Calculated properties

With DFT-r2SCAN, we obtain for TlPdYb (P-62m) an Yb 5d PDOS at E_F (states/eV/Yb atom) of 0.45, an Yb 4f PDOS at E_F (states/eV/Yb atom) of 0.99, a Pd 4d PDOS at E_F (states/eV/Pd atom) of 0.19, a Tl 6s PDOS at E_F (states/eV/Tl atom) of 0.037 and a Tl 6p PDOS at E_F (states/eV/Tl atom) of 0.67.

Calculations on Mg4Pt2AgAu (R-3m) with DFT-r2SCAN yield a heat of formation of -0.66 eV/atom.

With r2SCAN shifted to the HSE06 gap, we obtain for Ba2BN2Cl (I4132) a threshold energy for direct absorption of 10 per micrometer of 4.49 eV, a direct-transition absorption coefficient α(589 nm) of 0.00 per μm and a limiting efficiency of a 0.5-micrometre-thick solar cell based on the direct absorption spectrum of 0.0 %.

With r2SCAN+rVV10, we obtain for InCuF6 (C2/m) a valence-band density-of-states effective mass of 14 m₀, a valence-band effective DOS at 300 K of 1.3e+21 per cm³ and a VB1–VB2 splitting in the spin channel of the VBM of 0.00 eV.